First-principles data

formula  symmetry  system  method  result
tetragonal magnesium zinc oxide Mg3ZnO4 (100) surface  I4/mmm, no. 139  4.3 Å film  HSE06@PBE  ionization potential 6.3 eV
tetragonal Ti-W-Ru compound TiWRu2 (110) surface  P4/mmm, no. 123  6.3 Å film  PET-OMat-S (machine-learned potential)  γ_surf 2.4 J/m2
tetragonal lead titanium niobium oxide Pb2TiNbO6  P4/mmm, no. 123  neutral point defect Va(O) (next to 2 Nb), 30-atom cell, from the pure elements  PBEsol  formation energy 5.3 eV
orthorhombic indium gallium nitride InGa2N3 (100) surface  Cmc2_1, no. 36  9.9 Å film  PBEsol  γ_surf 1.7 J/m2